Simulation summary

Crystal; Symmetry; Method; Remark; Bulk/shear modulus ratio; Longitudinal sound velocity [km s⁻¹]; Transverse speed of sound [km s⁻¹]; Average elastic wave velocity v_m [km s⁻¹]; T_Debye [K]; Theoretical minimum κ_L [W m⁻¹ K⁻¹]
Sr2Ir4GaGe3; P-4m2, tetragonal; r²SCAN; metallic, and in good metals electrons carry most of the heat; 2.60; 4.35; 2.19; 2.46; 275; 0.69